formula; symmetry; system; method; me* [m₀]
HfGe2SiO8; Cmm2; -; revPBE; 0.35
Sn3Ge3N8; Pm; -; PBEsol; 0.17
SnSi3O8; C2; -0.5% uniaxial strain along [001]; LDA; 0.67
ordered MoS1.5Se0.5; P3m1; -1.5% biaxial strain in the (0001) plane; PBEsol; 0.50
ScCu2GaO4; P-3m1; +3% biaxial strain in the (0001) plane; PBEsol; 0.46
MgZn3S4; Pmm2; +3% biaxial strain in the (001) plane, other dimensions held; PBE; 0.18
ordered MgIn0.5Ga1.5O4; R-3m; -; PBEsol; 0.27
Y2CdS4 thiospinel; -; +1.5% biaxial strain in the (001) plane; GLLB-SC; 0.27